Simulation summary

With rVV10, we obtain for hexagonal ReMo3Se8 [P-6m2] a second-order elastic constant C33 of 57.01 GPa, a second-order elastic constant C44 of 14.88 GPa and a polycrystalline Poisson's ratio ν (Hill average) of 0.248. Calculations on orthorhombic HfTiCoNi [Amm2] (in the HfZrCoNi lattice) with SevenNet-0 (machine-learned potential) yield a frequency of the lowest Γ-point optical mode (negative values denote imaginary frequencies) of 65.93 cm^-1. With r2SCAN, we obtain for cubic PtN2 [Pa-3] (+1.5% strain along [001], no Poisson relaxation) a static ε_r of 20.4. With r2SCAN, we obtain for tetragonal Zr2Pt2GaSb [I-42d] (under uniaxial strain of +1.6% in the [110] direction) a theoretical lowest direct bandgap of 1.126 eV.